First-principles data

Within RPA@r2SCAN, Mg2Pd5PtB (I4mm) is found to have a formation energy from the elements of -0.62 eV/atom. Within WC, Co10 Cu1 Ni1 (#8) (remark: doubtful: it includes the strain energy of another functional's geometry) is found to have a formation energy from the elements of 0.03 eV/atom. Al1 Co8 In5 Mn2 (#10) was studied in PBEsol, where its formation energy from the elements equals 0.03 eV/atom. Within PBEsol, RbBrF2 (R-3m) is found to have a formation energy from the elements of -1.83 eV/atom. CsHO (Pnma) was studied in LDA (remark: doubtful: it includes the strain energy of another functional's geometry), where its formation energy from the elements equals -1.54 eV/atom. As measured, CsHO (Cmcm) has a formation enthalpy of -406.7 kJ/mol (298 K). Within r2SCAN+rVV10, Au3 Co4 Na1 O8 (#44) (remark: doubtful: it includes the strain energy of another functional's geometry) is found to have a formation energy from the elements of -1.08 eV/atom. Be1 Ge2 Mg1 N4 (#40) was studied in PBEsol (remark: doubtful: two programs disagree under PBEsol), where its formation energy from the elements equals -0.61 eV/atom. Within MACE-MPA-0 (machine-learned potential), K8CoCuP4 (P2/m) is found to have a formation energy from the elements of -0.26 eV/atom. Within HSE06, Hf2 Mo1 Pt1 Si2 (#31) (remark: doubtful: it includes the strain energy of another functional's geometry) is found to have a formation energy from the elements of -0.93 eV/atom. Ni2 Sb1 Sn1 (#59) was studied in SevenNet-0 (machine-learned potential), where its formation energy from the elements equals -0.29 eV/atom. Within r2SCAN+D3(BJ), Se5 Ta3 Te1 (#8) is found to have a formation energy from the elements of -0.83 eV/atom. Within PBEsol, beta-Mg2P2O7 is found to have a formation energy from the elements of -2.65 eV/atom.